* gas-phase silylation Ir(hfac)(CO)2 + SiH4 → Ir(SiH3)(CO)2 + Hhfac, Hhfac: hexafluoroacetylacetone (enol), hfac: hexafluoroacetylacetonate: transition-state theory with Eckart tunneling on ωB97M-V//ωB97X-D3(BJ) (remark: not checked against measurements) log10 of the reaction efficiency k/k_coll at 100 °C in the high-pressure limit -16.0, log10 of the reaction efficiency k/k_coll at 200 °C in the high-pressure limit -12.5, log10 of the reaction efficiency k/k_coll at 300 °C in the high-pressure limit -10.9, log10 of the reaction efficiency k/k_coll at 400 °C in the high-pressure limit -9.8
* gas-phase reaction MoH2Cp2 + Si(CH3)(OSiH3)3 → MoH2(CH3)Cp + Si(OSiH3)3(cyclo[CHCHCHCHCH]), second reactant: a molecular model of a methyl; surface modeled: a low-k organosilicate: transition-state theory with Eckart tunneling on ωB97M-V//ωB97X-D3(BJ) (remark: not checked against measurements) log10 of the reaction efficiency k/k_coll at 100 °C in the high-pressure limit -53.5, log10 of the reaction efficiency k/k_coll at 200 °C in the high-pressure limit -43.7, log10 of the reaction efficiency k/k_coll at 300 °C in the high-pressure limit -37.3, log10 of the reaction efficiency k/k_coll at 400 °C in the high-pressure limit -32.8
* gas-phase insertion reaction of GeH2 with SiH3N(CH3)2 giving CH3N(CH3)SiH2GeH3: transition-state theory with Eckart tunneling on ωB97M-V//ωB97X-D3(BJ) (remark: this method missed its lab check on rates; part of the path wasn't followed, so the barrier may be higher; overstated, as the saddle lies below the reactants; may be far slower at low pressure) log10 of the reaction efficiency k/k_coll at 100 °C in the high-pressure limit 0.0, log10 of the reaction efficiency k/k_coll at 200 °C in the high-pressure limit -0.2, log10 of the reaction efficiency k/k_coll at 300 °C in the high-pressure limit -0.8, log10 of the reaction efficiency k/k_coll at 400 °C in the high-pressure limit -1.3
* the gas-phase reaction Hf(MeCp)2(CH3)2 + Si(NH2)4 → Hf(MeCp)(CH3)2(NH2) + Si(NH2)3(cyclo[C(CH3)CHCHCHCH]), second reactant: a molecular model of an amino group; surface modeled: silicon nitride: transition-state theory with Eckart tunneling on ωB97M-V//ωB97X-D3(BJ) (remark: not checked against measurements; another of the model's groups binds in the highest saddle, which may lie too low) log10 of the reaction efficiency k/k_coll at 100 °C in the high-pressure limit -31.5, log10 of the reaction efficiency k/k_coll at 200 °C in the high-pressure limit -26.3, log10 of the reaction efficiency k/k_coll at 300 °C in the high-pressure limit -23.0, log10 of the reaction efficiency k/k_coll at 400 °C in the high-pressure limit -20.6